heavily niobium-doped ZnO (P63mc, 2.78% of the zinc replaced, 1.2×10²¹ dopant atoms/cm³), periodic array of neutral dopants, at the undoped r2SCAN lattice, site symmetry m, no spin-orbit coupling by r2SCAN (remark: the same calculation in HSE06 missed its lab check; another form is close in energy, and other methods may prefer it; dopant states pin the Fermi level, so the carrier count is an estimate) → EF − EV 2.565 eV, shift of the absorption edge to higher energy 1.490 eV
the gas-phase ion-pair formation e⁻ + ScOBr → ScBr⁺ + O⁻ + e⁻ by PBE0-D3(BJ)//ωB97X-D3(BJ) (remark: not checked against measurements) → thermochemical onset at 0 K 12.04 eV
Li2Tl (space group Cmcm), r2SCAN structure, axes a < c < b by LAK + Boltzmann transport with a constant mean free path (remark: the same calculation in r2SCAN missed its lab check) → ordinary Hall coefficient for B ∥ a and ωcτ ≪ 1 at 295 K (RH < 0 for electrons) 2.74 ×10⁻¹⁰ m³/C, 295 K ordinary Hall coeff. (low field, B along b, − for electrons, + for holes) 1.86 ×10⁻¹⁰ m³/C, low-field ordinary Hall coeff. (295 K, B ∥ c, n-type negative) 0.938 ×10⁻¹⁰ m³/C, direction-averaged initial slope dρ_H/dB of the ordinary Hall resistivity at 295 K (negative if electron-like) 1.84 ×10⁻¹⁰ m³/C
interstitial C solute at the asymmetric 53° boundary with planes (12 -10 -2 3) and (-4 -6 10 13) in hcp Ru, rank 10 among 123 sites, lowest MLIP energy first, solute density 0.77 nm⁻² by PBEsol (remark: not checked against measurements; it moved off that site as it relaxed) → E_seg relative to the most stable site in bulk Ru (negative if bound) -1.64 eV
4H-SiC (space group P6_3mc, hexagonal), vacancy-P pair (Vac_C–P_Si), 4H polytype, charge +2, spin 1/2, on the quasi-cubic site of C and the quasi-cubic site of Si, about C3v symmetry, nucleus: C with 4 Si at 1.87 to 1.89 Å, 4.34 Å from the atom with the most spin, mean of 6 alike by HSE06 → smallest-magnitude principal value of the ¹³C hyperfine tensor 1.99 MHz, A(¹³C) principal value (second largest in magnitude) 2.08 MHz, ¹³C hyperfine principal value Azz (largest in magnitude) 4.08 MHz, part of the ¹³C hyperfine constant a_iso due to core-electron spin polarization -0.58 MHz
YAG (Y3Al5O12) (space group Ia-3d), Cl on O's site by HSE06 (remark: a lower state may be missing; the carriers may be the host's own; a charge may not be stable; a further charge may be stable; this method missed its lab check) → lower end of the stable charge-state range -1 e
gas-phase reaction GeCl2(NH2)2 → GeCl(NH2)2 + Cl by ωB97M-V//PBE0-D3(BJ) → bond dissociation enthalpy at 298 K 400.2 kJ/mol, Gibbs free energy of reaction at 298 K and 1 bar 357 kJ/mol, Gibbs free energy of reaction at 500 K and 1 bar 327 kJ/mol, Gibbs free energy of reaction at 700 K and 1 bar 297 kJ/mol
RuBr3 → RuBr2 + Br (gas phase) by B2GP-PLYP-D3(BJ)//ωB97X-D3(BJ) (remark: not checked against measurements) → energy required to break the bond at T = 0 K 2.10 eV
SrTiO3 perovskite (2 Nb_Ti + 1 Sr vacancy per 4 f.u.), relaxed to zero stress, lowest-energy configuration sampled, SG C2 by DD-PBE0 on r²SCAN+rVV10 geometries (remark: not checked against measurements) → theoretical band gap 3.5 eV
gas-phase reaction InCl2(NEt2) → InHCl2 + EtN=CHMe by transition-state theory on ωB97M-V//PBE0-D3(BJ) (remark: not checked against measurements) → common logarithm of the unimolecular rate coefficient in the high-pressure limit (s⁻¹), 200 °C -3.2, common logarithm of the unimolecular rate coefficient in the high-pressure limit (s⁻¹), 300 °C -0.4, common logarithm of the unimolecular rate coefficient in the high-pressure limit (s⁻¹), 400 °C 1.6
Al(CH3CH(CH2)CH3)Cl2(ads) on Al3Ta(110) with outermost Al layer by rev-vdW-DF2 → nearest-neighbour Al_ads–Ta_surf distance 2.81 Å, shortest Al-Al bond length at the adsorbate/surface interface 2.99 Å, nearest-neighbour Cl_ads–Al_surf distance 2.35 Å, adsorbate Al–C bond length 1.99 Å, internal C-C bond length of the adsorbate 1.53 Å, r_max(Al–Cl), adsorbate-internal bonds 2.40 Å
P42/nmc tetragonal HfO2, Y on 12.5% of cation sites, compensating O vacancies on 3.12% of O sites, +2% biaxial strain relative to the polar phase's (111) plane, lowest-energy orientation for this phase, one Hf28Y4O62 SQS cell by r²SCAN+rVV10 (remark: the tetragonal cell is distorted, and is tetragonal only on average) → average AIM (Bader) charge of Y 2.27 e, average AIM (Bader) charge of Hf 2.73 e, average AIM (Bader) charge of O -1.38 e
one Ga atom on free-standing pristine monolayer 1T-SnS2, where it lands, in a periodic sheet of 48 atoms by HSE06+rVV10 on r²SCAN+rVV10 geometries (remark: the spin state depends on the k-mesh) → E_HOMO − E_vac (atom side) -5.11 eV, LUMO level, with the atom-side vacuum level as zero -4.83 eV
added aluminum atom in amorphous SiO2 of normal density made by bond switching, averaged over the lowest-energy site in each cell by r2SCAN (remark: not checked against measurements; the glass is a bond-switching model) → (3+/1+) charge transition level above the VBM 1.69 eV, (1+/0) charge transition level above the VBM 3.88 eV
C (space group Fd-3m), under a constant hydrostatic pressure of 4 GPa, in shear on (111) along [11-2], other stresses relaxed, stress and strain counted from the hydrostatic state by RPBE → Cauchy shear stress at 21% shear strain 78.0 GPa, Cauchy shear stress at 24.5% shear strain 84.2 GPa, Cauchy shear stress at 28% shear strain 88.5 GPa, Cauchy shear stress at 31.5% shear strain 90.7 GPa, Cauchy shear stress at 33.2% shear strain 89.5 GPa
h-BN, Co replacing B (Co_B), at the chemical-potential limit giving the lowest formation energy, Δμ(Co) = 0 eV, Δμ(B) = -1.77 eV (elemental references) by r²SCAN+rVV10 with HSE06 band edges (remark: not converged with the cell's size; an unsure finite-size correction; not checked against measurements) → ΔEf(q = +2) with the Fermi energy at the VBM 3.56 eV